DFT results

Within MACE-MPA-0 (machine-learned potential), CoNi₂Cu (space group #99) (-2% equibiaxial strain in (001)) is found to have a cell volume per atom of 11.0 Å³/atom. HfTiIr₂Si₄ (space group #6) (at a pressure of 6 GPa) was studied in MACE-MPA-0 (machine-learned potential) (remark: doubtful: it relaxed to a cell whose proportions differ from the given one's by over 8%), where its cell volume per atom equals 14.2 Å³/atom.